Simulation summary

Task: estimate the r2SCAN+D4, with faces that a learned potential relaxed and DFT didn't result for Sc2C [No. 166].
Answer: formation energy of a 5 nm nanoparticle from MLIP-relaxed slabs (no DFT relaxation) -0.374 eV per atom

Q: What does r2SCAN meta-GGA give for YCu6Ga6 (001) [No. 71] (remark: on the YCu2Ga2 side of (001), nearest to Cu)?
A: The NH3 dissociated-state energy with the fragments next to each other (r2SCAN meta-GGA) is -1.47 eV.

Task: estimate the r2SCAN meta-GGA result for Rb2ZnSiH6 (0001) [No. 166].
Answer: γ_surf 0.06 J m⁻²

Q: What does a calculation of effective masses (r2SCAN on HSE06's structure, without spin-orbit coupling) give for MgBe3S4 [No. 121]?
A: The separation ΔE between the top valence band and the next lower band at the hole band edge is 0.00 eV.

Q: What does r2SCAN+U+rVV10 give for CuPd(NO3)4 [No. 4] (remark: the magnetic order is undecided)?
A: The total magnetic moment per atom is 0.06 μ_B/atom.

Q: What does r2SCAN with independent particles and HSE06's gap, at 589 nm give for Ag5CuV2O8 [No. 1] (gap: HSE06, wavelength: 589, thickness: 500)?
A: The refractive index at 589 nm (for photon energies below the direct gap) is 2.68 and the Δn at 589 nm (for hν < direct E_g) is 0.216.

Q: What does r2SCAN meta-GGA give for HfOs [Pm-3m]?
A: The bulk modulus K is 237 GPa.

Q: What does r2SCAN meta-GGA give for TiTa2N2 [No. 166]?
A: The bulk modulus K is 292 GPa.

Q: What does r2SCAN meta-GGA give for Cu2Ga2SeS3 (110) [No. 5]?
A: The γ_surf is 0.53 J m⁻².

Q: What does r2SCAN meta-GGA give for La2Pd6Si [No. 71]?
A: The ΔH_f is -0.88 eV per atom.

Task: estimate the r2SCAN meta-GGA result for SrHf2N3 (01-12) [No. 164].
Answer: γ_surf 1.18 J m⁻²

Q: What does HSE06 hybrid DFT give for KSi3P3 [No. 55]?
A: The computed minimum direct band gap is 2.22 eV.

Q: What does r2SCAN meta-GGA give for LiAgGa2O4 (01-14) [No. 164]?
A: The γ_surf is 1.09 J m⁻².

Task: estimate the r2SCAN meta-GGA result for Cu2NiAl (100) [No. 51] (spin-unpolarized).
Answer: γ_surf 1.79 J m⁻²

Task: estimate the r2SCAN meta-GGA result for Hf2GeAs3 (111) [No. 115].
Answer: WF 4.50 eV

Q: What does HSE06 hybrid DFT give for KMnW2O8 [No. 2]?
A: The computed minimum direct band gap is 3.04 eV.

Task: estimate the r2SCAN meta-GGA result for Mg2GeSe3 [No. 164].
Answer: high-frequency dielectric constant ε_∞ (r2SCAN) 9.44

Q: What does the study of doping limits (r2SCAN, against HSE06's band edges) give for SrNiO2 [P212121]?
A: The p-type doping limit above the VBM is -0.56 eV and the n-type doping limit below the conduction band minimum is 1.07 eV.

Task: estimate the RPBE result for Cu2AlO2 (01-11) [No. 164] (slab: large).
Answer: ΔE_H (RPBE) -0.71 eV, ΔE_Cl (RPBE) -0.40 eV and hydrogen adsorption energy minus chlorine adsorption energy calculated with the RPBE functional -0.31 eV

Q: What does r2SCANh give for ZnAlPS [No. 160]?
A: The computed band gap is 3.08 eV.

Q: What does r2SCAN meta-GGA give for Lu2Ge2O7 [No. 62]?
A: The total magnetic moment per atom is 0.00 μ_B/atom.

Q: What does r2SCAN meta-GGA give for Cd2Sn7Te10 [No. 160]?
A: The crystallographic density D_x is 6.08 g/cm³, the formation energy with respect to competing phases is 17 meV atom⁻¹, the E_coh per atom is 2.81 eV per atom and the electronic DOS g(E_F) is 0.33 per eV per atom.

Task: estimate the r2SCAN meta-GGA result for LaAcCu4 [No. 12].
Answer: mean atomic volume 21.6 Å³ per atom

Task: estimate the r2SCAN meta-GGA result for BaLa2GeS2 (01-13) [No. 164].
Answer: WF 2.38 eV